{"formula": "orthorhombic LaInO3 (lanthanum indate)", "sg": "Imma", "xc": "DFT (PBEsol)", "G_VRH [GPa]": 48.65, "Hill Young's modulus E_H [GPa]": 131.4, "polycrystalline Poisson's ratio ν (Hill average)": 0.351, "longitudinal acoustic velocity (polycrystalline average) [km s⁻¹]": 5.441, "transverse sound velocity v_t of the polycrystalline aggregate [km s⁻¹]": 2.608}
{"formula": "rhombohedral Ga5P3AsSb", "sg": "R3m", "xc": "PET-MAD-S 1.6 (machine-learned potential)", "G_VRH [GPa]": 42.22, "Hill Young's modulus E_H [GPa]": 104.9, "elastic stiffness coefficient c11 [GPa]": 128.8, "elastic stiffness coefficient c12 [GPa]": 39.67, "elastic stiffness coefficient c13 [GPa]": 32.12, "elastic stiffness coefficient c33 [GPa]": 146.1}
{"formula": "rhombohedral IrCsSe2", "sg": "R3m", "xc": "SevenNet-l3i5 (machine-learned potential)", "G_VRH [GPa]": 22.93, "Hill Young's modulus E_H [GPa]": 60.91, "elastic stiffness coefficient c11 [GPa]": 93.83, "elastic stiffness coefficient c12 [GPa]": 40.41, "elastic stiffness coefficient c13 [GPa]": 42.62, "elastic stiffness coefficient c33 [GPa]": 93.26}
{"formula": "monoclinic ThNa2K2S4", "sg": "C2/m", "xc": "SevenNet-l3i5 (machine-learned potential)", "G_VRH [GPa]": 12.61, "Hill Young's modulus E_H [GPa]": 31.92, "polycrystalline Poisson's ratio ν (Hill average)": 0.266, "longitudinal acoustic velocity (polycrystalline average) [km s⁻¹]": 3.675, "transverse sound velocity v_t of the polycrystalline aggregate [km s⁻¹]": 2.075, "elastic Debye temperature θ_D [K]": 219.9}
{"formula": "tetragonal Ag8Ge", "sg": "I4/mmm", "xc": "SevenNet-0 (machine-learned potential)", "G_VRH [GPa]": 12.94, "Hill Young's modulus E_H [GPa]": 37.03, "elastic stiffness coefficient c11 [GPa]": 110.7, "elastic stiffness coefficient c12 [GPa]": 76.34, "elastic stiffness coefficient c13 [GPa]": 81.69, "elastic stiffness coefficient c33 [GPa]": 103.2}
{"formula": "rhombohedral SnCu4As10", "sg": "R3m", "xc": "PET-OMat-S (machine-learned potential)", "G_VRH [GPa]": 24.32, "Hill Young's modulus E_H [GPa]": 55.51, "elastic stiffness coefficient c11 [GPa]": 63.53, "elastic stiffness coefficient c12 [GPa]": 10.62, "elastic stiffness coefficient c13 [GPa]": 2.00, "elastic stiffness coefficient c33 [GPa]": 75.89}
{"formula": "YAg5As", "sg": "P4/mmm", "xc": "MACE-MPA-0 (machine-learned potential)", "G_VRH [GPa]": 10.26, "Hill Young's modulus E_H [GPa]": 29.18, "elastic stiffness coefficient c11 [GPa]": 74.27, "elastic stiffness coefficient c12 [GPa]": 61.42, "elastic stiffness coefficient c13 [GPa]": 56.22, "elastic stiffness coefficient c33 [GPa]": 70.60}
{"formula": "TiSi2C3", "sg": "P3m1", "xc": "PET-OMAD-S+D3(BJ) (machine-learned potential)", "G_VRH [GPa]": 78.54, "Hill Young's modulus E_H [GPa]": 207.9, "elastic stiffness coefficient c11 [GPa]": 371.8, "elastic stiffness coefficient c12 [GPa]": 113.7, "elastic stiffness coefficient c13 [GPa]": 96.15, "elastic stiffness coefficient c33 [GPa]": 415.8}
{"formula": "rhombohedral MoGeO2", "sg": "R-3m", "xc": "SevenNet-0 (machine-learned potential)", "remark": "doubtful: it relaxed to a cell whose proportions differ from the given one's by over 8%", "G_VRH [GPa]": 37.43, "Hill Young's modulus E_H [GPa]": 96.90, "elastic stiffness coefficient c11 [GPa]": 59.93, "elastic stiffness coefficient c12 [GPa]": 21.45, "elastic stiffness coefficient c13 [GPa]": 94.30, "elastic stiffness coefficient c33 [GPa]": 569.7}
{"formula": "tetragonal InScN2", "sg": "P4mm", "xc": "PET-OMat-S (machine-learned potential)", "G_VRH [GPa]": 109.1, "Hill Young's modulus E_H [GPa]": 271.5, "elastic stiffness coefficient c11 [GPa]": 350.1, "elastic stiffness coefficient c12 [GPa]": 64.36, "elastic stiffness coefficient c13 [GPa]": 124.4, "elastic stiffness coefficient c33 [GPa]": 268.2}
{"formula": "In3BiTa4O16", "sg": "P1", "xc": "HSE06 hybrid DFT", "G_VRH [GPa]": 66.91, "Hill Young's modulus E_H [GPa]": 176.6, "maximum zone-centre vibrational frequency of the computational cell [cm^-1]": 878.1, "polycrystalline Poisson's ratio ν (Hill average)": 0.320, "longitudinal acoustic velocity (polycrystalline average) [km s⁻¹]": 5.447, "transverse sound velocity v_t of the polycrystalline aggregate [km s⁻¹]": 2.804}
{"formula": "AuPd", "sg": "Pmmn", "xc": "PET-OMAD-S (machine-learned potential)", "G_VRH [GPa]": 44.04, "Hill Young's modulus E_H [GPa]": 122.1, "polycrystalline Poisson's ratio ν (Hill average)": 0.387, "longitudinal acoustic velocity (polycrystalline average) [km s⁻¹]": 3.854, "transverse sound velocity v_t of the polycrystalline aggregate [km s⁻¹]": 1.656, "elastic Debye temperature θ_D [K]": 222.6}